## intermetallic CdAu5Ag2 (Immm)
DFT (r2SCAN) results
cell volume per atom: 17.7 Å³ per atom